Calculations on oxygen at the Σ11 (332)[1-10] symmetric tilt boundary of body-centered cubic Mo (0.93 nm² per solute atom) with PBEsol (remark: the same calculation in r2SCAN missed its lab check) yield a solute trapping energy at the most stable trap site relative to an interstitial site in bulk Mo, negative if trapped of -2.56 eV.